Computed values

## GaAl2As2Sb in I-4m2
PBEsol results
directional harmonic mean hole mass ⟨1/m_h*⟩⁻¹: 0.154 mₑ
Voigt–Reuss–Hill shear modulus: 35.62 GPa
VRH Young's modulus: 90.10 GPa
elastic constant C11: 118.3 GPa
elastic constant C12: 25.30 GPa

## TlLi₂PO₄ in I4̄2m, tetragonal
r2SCAN results
remark: doubtful
directional harmonic mean hole mass ⟨1/m_h*⟩⁻¹: 0.909 mₑ

## GaRbGe in P6₃/mmc, hexagonal
EV93 results
directional harmonic mean hole mass ⟨1/m_h*⟩⁻¹: 0.059 mₑ

## K₃Rb₃OS₂ in Fmm2, orthorhombic
BEEF-vdW results
directional harmonic mean hole mass ⟨1/m_h*⟩⁻¹: 0.986 mₑ